When LuSc3C2F4 (Cm) is calculated with r²SCAN+D3(BJ) (remark: doubtful), the effective mass of electrons is 0.66 m₀.

We ran PET-OMAD-S (machine-learned potential) on Hf3SnO8 (I-42m, no. 121) and found that its atomic volume is 11 A^3/atom.

We ran PBEsol on MoIr (P-6m2, no. 187) (remark: without LO-TO splitting) and found that its highest-frequency Γ mode without LO–TO splitting is 201 cm⁻¹.

When MnCoNiIn (F-43m, no. 216) is calculated with SCAN, the near-Fermi-level density of states (DOS, window half-width ≈ 0.2 eV) is 0.349 states/eV per atom, the Fermi-surface average of vF is 6.427 10⁵ m/s, the near-EF spin polarization is 12.08 % and the maximum atom-resolved spin moment is 3.692 μB.